Simulation summary

| Compound | System | Functional | Remark | r_min(Mn–Ru) measured from the solute [Å] | r_min(Mn–Al) measured from the solute [Å] | Bader partial charge of the Mn impurity atom [e] | on-site moment of the Mn solute by Hirshfeld population analysis [μB] | V_Voronoi of the Mn solute [Å³] |
|---|---|---|---|---|---|---|---|---|
| Mn substituting for Ru at the Σ3 (112)[1-10] symmetric tilt grain boundary in CsCl-type RuAl | most stable site, one solute atom per 0.87 nm² | DFT (r2SCAN) | the host has moments that may be an artifact | 2.53 | 2.60 | 0.25 | 3.45 | 14.1 |
| Mn substituting for Al at the RuAl(110)/Ti-terminated TiN(111) coincidence interface | most stable site, one solute atom per 1.64 nm², matched at 13:21 surface cells, rotated by 11.3°, TiN strained by 1.7% and -1.2% | DFT (r2SCAN) | an idealized interface, with no sites tried inside the TiN | 2.56 | 2.81 | 0.71 | 3.12 | 13.5 |